DFT results

Formula	Space group	System	Theory	Zr Bader charge q (ground state) [e]	Δq$_{Bader}$(Zr) relative to the pristine bulk [e]
monoclinic zirconium dioxide	P2$_{1}$/c, no. 14	Cl-for-O substitution next to a La-for-Zr substitution, charge 0, on the O site with 3 Zr at 2.05 to 2.16 Å, atom: Zr with 6 O at 2.05 to 2.30 Å and 1 Cl at 2.46 Å, 2.5 Å from the defect	r2SCAN	2.60	-0.06